Crystal	Space group	Case	Theory	Remark	Integrated spin magnetization in the atom's Voronoi volume [electrons]
4H-CSi	-	defect pair of Sc at the Si position and Ga at the Si position, 4H polytype, charge -1, spin 1/2, on the hexagonal site of Si and the quasi-cubic site of Si, about Cs symmetry, nucleus: Sc with 4 C at 2.10 to 2.17 Å, part of the defect, 2.12 Å from the atom with the most spin	DD-PBE0 on HSE06 geometries	-	0.102
monoclinic HfO2	P2_1/c, monoclinic	defect pair of Sc at the Hf position and In at the Hf position, charge -1, spin 1/2, about C1 symmetry, nucleus: Hf with 7 O at 2.02 to 2.28 Å, 4.63 Å from the atom with the most spin	PBEsol on HSE06 geometries	a lower, rearranged state exists	0.002